First-principles data

LDA gives a freestanding sheet of indium monoselenide a lowest optical phonon at the zone centre (negative if imaginary) of 37.41 cm⁻¹.

r²SCAN+rVV10 gives ordered In0.5Ga0.5S0.5Se0.5 in P3m1 (remark: doubtful: it includes the strain energy of another functional's geometry) a formation energy of -0.7 eV/atom.

PW91 gives Co2Cu in I4/mcm a net magnetic moment of 1.1 μB/atom.

PBEsol gives ordered CdS0.5Se0.5 in P3m1 (keeping the Hg2SSe lattice) a bulk modulus of 49 GPa.

PBE+D3(BJ) gives PbFCl-type bismuth oxybromide ((001) in-plane biaxial strain of +2.4%, no out-of-plane cell relaxation) a computed band gap of 2.0 eV. Measurements on unstrained BiOBr (P4/nmm) find a band gap of 2.75 eV (indirect).

SevenNet-0 (machine-learned potential) predicts that ordered PbHf0.5Ti0.5O3 in Pmm2 has a volume of 14 Å³/atom.

r2SCAN gives a freestanding sheet of tungsten diselenide (keeping the WS2 lattice) a mean distance to the nearest neighbour of 2.510 Å, a height between the outermost atoms of 3.421 Å and a mean distance from the Se site to its 3 nearest neighbours of 2.510 Å.

PBEsol predicts that nickel (biaxially strained by +0.75% in the (001) plane) has a net magnetic moment of 0.7 μB/atom. In experiments on unstrained Ni (Fm-3m), the saturation moment per atom is 0.6 μB (bulk value).